Calculated properties

| crystal | symmetry | theory | remark | E_mix (ref. TiVN and TiTaN, both P4/nmm) [meV per atom] |
|---|---|---|---|---|
| Ti4Ta3VN4 | I4mm | DFT-r2SCAN | doubtful: the cell and its end members may not have kept one structure | 53.84 |